an α-In<sub>2</sub>Se<sub>3</sub>-type single layer of GaInSe<sub>2</sub>Te whose five atomic planes run Se, Ga, Te, In, Se from the bottom up (fixed-lattice homogeneous reversal starting from fourfold metal below and sixfold above, s the path length over all atoms, polar form whose fourfold metal lies below) was studied in r²SCAN+rVV10 (remark: not checked against measurements; rough, as the gap is nearly or fully closed), where its electrostatic potential jump across the slab at s = 4.59 Å, top minus bottom vacuum equals 1.02 V.